DFT results

Calculations on B1 Ge1 N4 P1 (#24) with r2SCAN yield a magnetization M of 0.00 Bohr magnetons per atom.

With r2SCAN, we obtain for BaSrBiInO6 (P21) a magnetization M of 0.00 Bohr magnetons per atom.

Calculations on Pt4Zn3Ga (Pmmm) with optB86b-vdW yield a magnetization M of 0.00 Bohr magnetons per atom.

With r²SCAN+U, we obtain for Mg1 Ni1 O6 Pd2 (#65) a magnetization M of 0.00 Bohr magnetons per atom.

Calculations on yttrium oxytelluride (#139) with HSE06 yield a magnetization M of 0.00 Bohr magnetons per atom.

Calculations on Al1 Ga1 Ta3 (#65) with r²SCAN+rVV10 yield a magnetization M of 0.00 Bohr magnetons per atom.

Calculations on C9 Mo5 Sc4 (#194) with r2SCAN yield a magnetization M of 0.00 Bohr magnetons per atom.

Calculations on Fe1 H2 O4 Rh1 (#160) with r²SCAN+rVV10 yield a magnetization M of 0.00 Bohr magnetons per atom.

With r²SCAN+U, we obtain for Fe3 O6 W1 (#1) (remark: the magnetic order is undecided) a magnetization M of 0.40 Bohr magnetons per atom.

Calculations on ordered SiTe0.5Se1.5 (#5) with r²SCAN+rVV10 yield a magnetization M of 0.00 Bohr magnetons per atom.

With HSE06+D3, we obtain for Ag1 As1 Ge2 P2 (#36) a magnetization M of 0.00 Bohr magnetons per atom.

With r2SCAN, we obtain for Ge2 Mn2 Th1 (#139) a magnetization M of 0.00 Bohr magnetons per atom.

Calculations on B3 F5 O2 (#14) with r2SCAN yield a magnetization M of 0.00 Bohr magnetons per atom.

Calculations on calcium digermanide (#141) with PBEsol yield a magnetization M of 0.00 Bohr magnetons per atom.

Calculations on silicon diselenide (#122) with r²SCAN+rVV10 yield a magnetization M of 0.00 Bohr magnetons per atom.

With r2SCAN, we obtain for BeCo2O4 (Pnma) a magnetization M of 0.00 Bohr magnetons per atom.

Calculations on Cu1 H1 Mg1 O5 V1 (#19) with r2SCAN yield a magnetization M of 0.11 Bohr magnetons per atom.

With r2SCAN, we obtain for As2 K1 La2 O5 Ru2 Sc2 (#139) a magnetization M of 0.00 Bohr magnetons per atom.

Calculations on CsCl-type cesium hydride (#221) with r2SCAN yield a magnetization M of 0.00 Bohr magnetons per atom.

With r2SCAN, we obtain for B4 Re1 Ru1 (#51) a magnetization M of 0.00 Bohr magnetons per atom.

Calculations on As1 Bi1 O3 (#11) with HSE06 yield a magnetization M of 0.00 Bohr magnetons per atom.

Calculations on trinickel phosphide (#62) with r2SCAN yield a magnetization M of 0.00 Bohr magnetons per atom.

Calculations on Sc3AlN2 (P63/mmc) with r2SCAN yield a magnetization M of 0.00 Bohr magnetons per atom.

With r²SCAN+rVV10, we obtain for half-Heusler HfRhBi a magnetization M of 0.00 Bohr magnetons per atom.

Calculations on CuGe2Si4As3 (Imm2) with HSE06 yield a magnetization M of 0.00 Bohr magnetons per atom.

With HSE06, we obtain for Ge1 Mn2 O6 (#136) a magnetization M of 0.00 Bohr magnetons per atom.

With r²SCANh, we obtain for Bi2 O9 Ti3 (#15) a magnetization M of 0.00 Bohr magnetons per atom.

Calculations on Sr2HgS3 (I4/mmm) with r²SCAN+rVV10 yield a magnetization M of 0.00 Bohr magnetons per atom.

Calculations on CsFe2As2 (I4/mmm) with r2SCAN yield a magnetization M of 0.00 Bohr magnetons per atom.

With r²SCAN+rVV10, we obtain for Ga2 Mg1 S2 Se2 (#166) a magnetization M of 0.00 Bohr magnetons per atom.

Calculations on In2ICl (I-4m2) with r²SCAN+rVV10 yield a magnetization M of 0.00 Bohr magnetons per atom.

With r²SCAN+rVV10, we obtain for Cu1 Ir2 Ni2 (#12) (remark: the magnetic order is undecided) a magnetization M of 0.34 Bohr magnetons per atom.